First-principles data

the (110) RbCuSi₂ surface in Fd-3m was studied in r2SCAN meta-GGA, where its work function equals 2.6 eV.

the (101) TiNb₂Co₂NiSi₃ surface in P2₁/c (non-spin-polarized) was studied in r2SCAN meta-GGA, where its work function equals 4.5 eV.